Within HSE06, neutral V_Mn (site 2 of 3) in Mn₃Se₄Te₂ (space group P3m1, trigonal) (36-site supercell) is found to have a highest spin moment of any atom of 3.920 μ_B. A (110)-oriented surface of cesium indium chromium iodide Cs₂InCrI₆ (space group Fm3̄m, cubic) (film 12.5 angstroms in thickness) was studied in r2SCAN (remark: not the ground state), where its highest spin moment of any atom equals 3.351 μ_B. MnGe4Se5 (space group I4) was studied in optPBE-vdW, where its highest spin moment of any atom equals 4.176 μ_B. The (001) surface of K2IrO4 (space group C2/m) (17.4 Å film) was studied in HSE06, where its highest spin moment of any atom equals 0.435 μ_B. A (001)-oriented surface of uranium chromium oxide UCrO₄ (space group P2₁/c, monoclinic) (film 10.7 angstroms in thickness) was studied in MS-PBEl, where its highest spin moment of any atom equals 2.803 μ_B. Within r2SCAN, the strontium cobalt zinc oxide Sr₃CoZnO₆ (space group R3̄c, rhombohedral) is found to have a highest spin moment of any atom of 0.747 μ_B. Within HISS, Li4NpO5 (space group I4/m) is found to have a highest spin moment of any atom of 0.944 μ_B. Within PBEsol, neutral Hᵢ in Fr₂AgSbCl₆ (space group Fm3̄m, cubic) (30-site supercell) (remark: doubtful: two programs disagree under PBEsol) is found to have a highest spin moment of any atom of 0.764 μ_B.